Computed values

* low-cristobalite SiO₂(101) (single-silanol coverage: 4.9 nm⁻²), band of the antisymmetric Si-C stretch of CH3 bonded to Si (mixed with the rock of CH3 bonded to Si; one mode per cell) at the reacting site before the step O-SiMe3* + GaMe3 → O-GaMe2* + SiMe4 (earlier: SiMe3(NMe2) binds at O-H and loses NMe2 as HNMe2), A_cell = 1.6 nm²: rev-vdW-DF2 (remark: such values missed their lab check in r2SCAN+rVV10; less sure, as it couples to atoms that were held) harmonic wavenumber 678 cm-1